| formula | system | functional | remark | result |
|---|---|---|---|---|
| rearranged form of bare monoclinic HfO2(001), then modified (O replaced by 2 F: 11.4 per nm²) | recoil ejection of HfF from the surface, kick along the outward normal to the group HfF as a whole with ligands that it shared with its neighbours, which has 3 Hf-O, 3 Hf-F and 1 F-Hf bonds to the surface and whose Hf lies 1.41 Å below the highest atom, 1.06 nm² cell at 0 K | r2SCAN meta-GGA | not checked against measurements | frozen-atom removal energy (to take neutral HfF far away with every atom frozen) 22.86 eV |
| clean Al(111) surface after addition of 29.0 F/nm² | recoil ejection of F from the surface, outward normal impulse on an outermost fluorine atom bound to the surface via 2 aluminum neighbors, 0.83 nm² simulation cell at 0 K | r2SCAN+rVV10 on r2SCAN geometries | the same calculation in r2SCAN missed its lab check on differences between elements' cohesive energies | frozen-atom removal energy (to take neutral F far away with every atom frozen) 8.02 eV |
| rearranged form of amorphous Al2O3 with F | recoil ejection of AlF from the surface, kick along the outward normal to the group AlF as a whole with ligands that it shared with its neighbours, which has 3 Al-O and 1 F-Al bonds to the surface and whose Al lies 2.74 Å below the highest atom, 1.11 nm² cell at 0 K | r2SCAN+rVV10 on r2SCAN geometries | not checked against measurements; a learned potential made the glass | frozen-atom removal energy (to take neutral AlF far away with every atom frozen) 13.47 eV |
| α-cristobalite SiO₂(101) (4.9 F/nm²) with 0.6 HF/nm² added | recoil ejection of H from the surface, hydrogen at the very top of the slab, attached through 1 H–O bond, recoiling perpendicularly outward, 0 K, 1.63 nm² cell | r2SCAN meta-GGA | not checked against measurements | frozen-atom removal energy (to take neutral H far away with every atom frozen) 5.57 eV |
| H-passivated Si(111) (initially one H per top-layer Si) with HF added at a coverage of 1.7 nm⁻² | recoil ejection of H from the surface, hydrogen at the very top of the slab, attached through 1 H–Si bond, recoiling perpendicularly outward, 0 K, 1.15 nm² cell | r2SCAN+rVV10 on r2SCAN geometries | the same calculation in r2SCAN missed its lab check on differences between elements' cohesive energies | frozen-atom removal energy (to take neutral H far away with every atom frozen) 3.91 eV |
| hydrogen-terminated Si₀.₅Ge₀.₅ (100)-(2×1) with singly capped dimer atoms, modified by adding 0.8 × 10¹⁴ cm⁻² of HCl | recoil ejection of SiCl from the surface, outward normal recoil direction for the entire SiCl unit, held by 1 Si-Si and 2 Si-Ge bonds to the surface, Si 1.93 Å below the uppermost atom, 1.22 nm² slab at 0 K | PBEsol on r2SCAN geometries | not checked against measurements | frozen-atom removal energy (to take neutral SiCl far away with every atom frozen) 6.01 eV |
| initially bare Ge(100), with buckled dimers (p(2×2)), then modified (added Cl: 3.1 per nm²) | recoil ejection of GeCl from the surface, kick along the outward normal to the group GeCl as a whole, which has 3 Ge-Ge bonds to the surface and whose Ge lies 2.03 Å below the highest atom, 1.28 nm² cell at 0 K | RPBE on r2SCAN geometries | the same calculation in r2SCAN missed its lab check on differences between elements' cohesive energies | frozen-atom removal energy (to take neutral GeCl far away with every atom frozen) 3.65 eV |
| NH₂- and NH-bearing amorphous Si₃N₄ in reconstructed form, with HCl added at 0.9 per nm² | recoil ejection of SiCl from the surface, SiCl recoiling as a unit along the outward normal, bound to the surface by 3 Si–N bonds, its Si initially 2.31 Å below the uppermost atom, 1.16 nm² supercell at 0 K | r2SCAN meta-GGA | not checked against measurements; a learned potential made the glass | frozen-atom removal energy (to take neutral SiCl far away with every atom frozen) 12.19 eV |
| bare VN(100) | recoil ejection of N from the surface, kick along the outward normal to the N atom, which has 5 N-V bonds to the surface and lies 0.09 Å below the highest atom, 0.67 nm² cell at 0 K | RPBE on r2SCAN geometries | not checked against measurements | frozen-atom removal energy (to take neutral N far away with every atom frozen) 6.67 eV |
| initially bare Cu(111), then modified (added F: 6.1 per nm²) | recoil ejection of F from the surface, kick along the outward normal to the F atom, which has 3 F-Cu bonds to the surface and is outermost, 0.66 nm² cell at 0 K | PBEsol on r2SCAN geometries | the same calculation in r2SCAN missed its lab check on differences between elements' cohesive energies | frozen-atom removal energy (to take neutral F far away with every atom frozen) 4.28 eV |